Simulation summary

| formula | symmetry | case | functional | remark | result |
|---|---|---|---|---|---|
| α-GaGeTe | - | - | HSE06 | - | calculated least direct gap 0.89 eV; calculated band gap with spin-orbit coupling 0.80 eV |
| BaNb₂V₂O₁₁ | No. 166 | (0001) facet, another cut | r²SCAN | may be polar | surface energy 1.70 J/m² |
| SrMgPt | No. 62 | (112) facet | r²SCAN | - | work function 3.10 eV |
| GdY₃Fe₄O₁₂ | No. 6 | - | HSE06 | - | formation energy -2.75 eV per atom |